Calculated properties

We ran DFT (PBEsol) on a Zn-on-Ga substitution (Zn_Ga) (5-fold site) in tetragonal Sr2Pd4AuGa3 [P-4m2, tetragonal] (6.67% Zn) and found that its density of states N(E) averaged over approximately E_F ± 0.4 eV is 0.445 states/eV per atom.